According to PBEsol, Al2Cd3Se6 (#146) has an average high-frequency dielectric constant of 6.556 and a long-wavelength refractive index n_∞ averaged over polarisation directions of 2.560. According to LDA, SnGa2ZnN4 (#121) (remark: doubtful) has an average high-frequency dielectric constant of 7.265 and a long-wavelength refractive index n_∞ averaged over polarisation directions of 2.695.